Computed values

Within PBEsol, NiZnS2 (C2/m, #12) is found to have a formation energy of -0.40 eV per atom.
Within PW91, cubic AlP (+1.5% shear deformation between [110] and [001]) is found to have a hole mass (harmonic mean over directions) of 0.345 m_e, an energy relative to the unstrained cell of 0.897 meV/atom and a shear stress of 0.918 GPa.